DFT-PBEsol run on Ti2IrO5 (C2/m), (100) surface, 9.6 Å film finished: WF = 5.74 eV
r2SCAN+D3(BJ) run on orthorhombic Ga2MgZn6 (Immm, no. 71), (0 1 0)-oriented surface, 3.7 Å film finished: WF = 4.01 eV
hybrid DFT (HSE06) run on monoclinic Cu6NiPt (C2/m, no. 12), (0 1 0)-oriented surface, 9.1 Å film (remark: doubtful: the k-mesh, or the interpolation on it, may be too coarse) finished: WF = 4.76 eV
DFT-PBEsol run on orthorhombic GePd5RuSi2 (Amm2, no. 38), (1 1 0)-oriented surface, 5.2 Å film finished: WF = 4.65 eV